Calculated properties

With BLYP, we obtain for zinc-blende Si0.5Ge0.5(110) (H-passivated thin film, t = 5.9 Å) an ionisation energy of 4.63 eV.
With HSE06@PBE, we obtain for the (10-10) surface of wurtzite CdTe (space group P63mc) (8.1 Å film) an ionisation energy of 5.77 eV. When CdTe (F-43m) is measured, the ionisation energy is 5.9 eV (photoemission threshold).
With LAK, we obtain for AlCu2GaO4(001) (space group Pnnm, orthorhombic) (5.8-Å-thick slab) an ionisation energy of 4.85 eV.
Calculations on a 2D sheet of r-BN (space group R3m, rhombohedral) (layer count 2) with rev-vdW-DF2 (remark: doubtful) yield an ionisation energy of 6.04 eV.